At the HSE06+D3(BJ) level, a sheet of AlN shows a theoretical widest DOS gap near the Fermi level E_F of 4.049 eV and a theoretical ε(lowest unoccupied) − ε(highest occupied) of 4.049 eV.

According to PBEsol, neutral V_{Cu} in AlInCu2O4 [P-3m1, no. 164] (32-atom host supercell) has a theoretical widest DOS gap near the Fermi level E_F of 1.025 eV and a theoretical ε(lowest unoccupied) − ε(highest occupied) of 0.000 eV.